Calculated properties

crystal & symmetry & case & theory & remark & result \\
\hline
osmium ruthenium arsenide Os5Ru4As6 & R3, No. 146 & - & r²SCAN & - & formation enthalpy 0.20 eV atom⁻¹ \\
Mo3VS6Se2 & Cm & - & mBEEF & - & electronic density of states near the Fermi level (within about 0.4 eV) 0.321 states/eV per atom \\
ordered Mn3Si0.5Ge1.5 & R3m, No. 160 & - & GGA-PBEsol & - & electronic density of states near the Fermi level (within about 0.4 eV) 0.967 states/eV per atom; spin polarization near EF 40.69 %; largest local spin magnetic moment μ_spin 1.088 μB; energy of mixing ΔE_mix (reference states: Mn3Ge2 and Mn3Si2, both in space group R-3m) -3.027 meV per atom \\
Ag8Cu & P-3m1 & neutral Cu-on-Ag antisite (site 4 of 4), 36-atom cell, Ag-rich & r2SCAN+SOC & doubtful: it includes the strain energy of another functional's geometry & energy of formation 0.07 eV \\
zirconium titanium carbide ZrTi5C6 & C2/m, No. 12 & N_C (site 1 of 2), 1 in every 18 substituted & HISS & - & electronic density of states near the Fermi level (within about 0.4 eV) 0.092 states/eV per atom \\
FrRb4H5 & Immm & - & GGA-PBEsol & doubtful & hole conductivity effective mass (directional harmonic mean) 0.724 m0 \\
CaZrGe2O7 & C2, No. 5 & - & r²SCAN & doubtful: two programs disagree under PBEsol & average distance from Ge to its 4 nearest neighbors 1.754 angstrom \\
ordered Al0.5Ga0.5Ge2Sb & I-4, No. 82 & - & LDA & doubtful: it includes the strain energy of another functional's geometry & energy of mixing ΔE_mix (reference states: GaGe2Sb and AlGe2Sb, both in space group I-42d) 1.053 meV per atom \\